Calculated properties

When the Lu_Pd defect in delta-Pd2Al3 (sublattice concentration 1/12) is calculated with HSE06, the energy of substitution is 3.65 eV.

We ran r2SCAN on the (010) surface of ScWN3 in P21/m (3.5 Å film) and found that its surface energy is 1.29 J m-2.

We ran r2SCAN on a (100) slab of Hf2Au2In in P4_2/mnm (11.2-Å-thick slab) and found that its WF is 4.27 eV.

When Ge substituting for C in Ti2AlC MAX phase in P63/mmc (1 in 8) is calculated with HSE06, the energy of substitution is 4.43 eV.

When Ti11PbAl4O2 in P4mm (intermediate defect pair) is calculated with HSE06, the calculated ε(lowest unoccupied) − ε(highest occupied) is 0.000 eV.

We ran PBEsol on HfTi3C2 in P-3m1 and found that its unit-cell edge length a is 6.173 Å and its length of lattice vector c is 5.005 Å.

When Mo3W3Al8 in Amm2 is calculated with PET-MAD-S 1.6 (machine-learned potential), the ΔEf is -0.13 eV/atom.

When a (010) slab of GaAlAsSb in Cm (8.0-Å-thick slab) is calculated with r2SCAN, the mean nearest-neighbour distance is 2.560 Å, the slab thickness between the outermost nuclei is 6.057 Å and the shortest interatomic distance is 2.498 Å.